crystal; symmetry; system; functional; result
Mg2HgSe3; Cc; -; DD-r2SCANH with spin-orbit coupling; computed band gap 2.6 eV
Ca8La8Co7CrNb8O48; P1, #1; -; r2SCAN+U; formation energy -3.1 eV per atom
ZrTiIr; Pnma, #62; -; r2SCAN meta-GGA; volume 18 Å³ per atom
CaAl2As2O7; R32, #155; (10-11) slab; r2SCAN meta-GGA; surface energy 0.8 J/m²
Sb2Si3O9; P63/m, #176; -; r2SCAN+D4; computed band gap 4.7 eV
Ba4ZrO6; R-3c, #167; (11-20) slab; r2SCAN meta-GGA; ionization potential 3.6 eV
Hg3BeSe4; I-42m, #121; -; the study of doping limits (r2SCAN, against HSE06's band edges); "n-type doping limit below the conduction-band bottom -0.45 eV; p-type doping limit above the valence-band top -0.05 eV; lower doping limit -0.45 eV"
Be35CoSe36; P1, #1; -; r2SCAN meta-GGA; "density 4.07 g/cm³; energy above competing phases 98 meV/atom; cohesive energy 4.00 eV/atom"